Computed values

Q: What does HSE06 hybrid DFT give for monoclinic InGaAl2N4 (C2/m) (under 8 GPa pressure)?
A: The maximum first-shell N–neighbour separation r_max is 2.211 Å and the relative change in volume ΔV/V0 is -3.057 %.

Task: estimate the PET-OMAD-S (machine-learned potential) result for tetragonal LaScPt2Zn (I-4m2) ((001) biaxial strain, ε∥ = +3%, ε⊥ = 0).
Answer: lowest zone-center optical phonon frequency (negative if imaginary) 43.49 cm⁻¹